DFT results

Pd$_5$Sn [No. 12] (+3% biaxial strain in the (010) plane) was studied in HSE12s, where its density of states within about 0.2 eV of the Fermi energy equals 0.349 states/eV per atom, its E$_{strain}$ equals 7.865 meV/atom and its average in-plane stress (tensile positive) equals 2.572 GPa.
Within vdW-DF-cx, zeta′-Au$_5$Sn is found to have a density of states within about 0.2 eV of the Fermi energy of 0.273 states/eV per atom.
SrMgHfPt$_2$ [No. 119] was studied in HSE12s, where its density of states within about 0.2 eV of the Fermi energy equals 0.528 states/eV per atom.
TaS2 [R-3m] (-2.4% biaxial strain in the (0001) plane, other dimensions held) was studied in OFR2, where its density of states within about 0.2 eV of the Fermi energy equals 0.458 states/eV per atom and its average electron speed at the Fermi level equals 5.562 10⁵ m/s.
Hf3ZrN4 [Pmm2] (on the lattice of Hf3TiN4) was studied in HSE06, where its density of states within about 0.2 eV of the Fermi energy equals 0.178 states/eV per atom.
Within HSE06, PtIr$_2$Cu$_3$ [No. 187] (+1.5% biaxial strain in the (0001) plane) is found to have a density of states within about 0.2 eV of the Fermi energy of 0.629 states/eV per atom, an E$_{strain}$ of 10.12 meV/atom and an average in-plane stress (tensile positive) of 7.444 GPa.
Within PBEsol, WRuIr$_2$ [No. 119] (on the lattice of WRuNi2) is found to have a density of states within about 0.2 eV of the Fermi energy of 0.618 states/eV per atom and an average electron speed at the Fermi level of 5.808 10⁵ m/s.
Within r²SCAN, Ru$_2$TiMoSi$_4$ [No. 6] is found to have a density of states within about 0.2 eV of the Fermi energy of 0.583 states/eV per atom.
Within HSEsol+SOC, Hf2Pd3Ag [P4mm] (+1% uniaxial strain along [001]) is found to have a density of states within about 0.2 eV of the Fermi energy of 0.262 states/eV per atom, an E$_{strain}$ of 1.110 meV/atom and a tension-positive uniaxial stress of 2.013 GPa.
Within r2SCAN+SOC, In2HfN3 [P-3m1] is found to have a density of states within about 0.2 eV of the Fermi energy of 0.286 states/eV per atom.
HfWNb2C4 [Pmmm] was studied in PBEsol, where its density of states within about 0.2 eV of the Fermi energy equals 0.329 states/eV per atom, its Hill shear modulus equals 212.1 GPa, its Young's modulus (Voigt–Reuss–Hill average) equals 520.7 GPa, its ν$_H$ equals 0.228, its v$_L$ (polycrystal) equals 7.327 km/s and its speed of sound (shear waves, polycrystal) equals 4.351 km/s.
La2CaAl [P4/mmm] was studied in HISS+SOC, where its density of states within about 0.2 eV of the Fermi energy equals 0.923 states/eV per atom and its average electron speed at the Fermi level equals 2.476 10⁵ m/s.
Y$_2$InGe [No. 38] (on the lattice of La2InGe) was studied in PBEsol, where its density of states within about 0.2 eV of the Fermi energy equals 0.738 states/eV per atom, its average electron speed at the Fermi level equals 3.465 10⁵ m/s, its direction-averaged ω$_p$ equals 3.127 eV and its direction-averaged ρλ equals 19.57 10⁻¹⁶ Ω m².
YPt$_3$P [No. 99] was studied in r²SCAN, where its density of states within about 0.2 eV of the Fermi energy equals 0.434 states/eV per atom.
In$_4$AlP$_4$Bi [No. 44] was studied in BEEF-vdW, where its density of states within about 0.2 eV of the Fermi energy equals 0.064 states/eV per atom.
Within rSCAN, Y$_2$MgAl [No. 123] is found to have a density of states within about 0.2 eV of the Fermi energy of 0.558 states/eV per atom and an average electron speed at the Fermi level of 3.461 10⁵ m/s.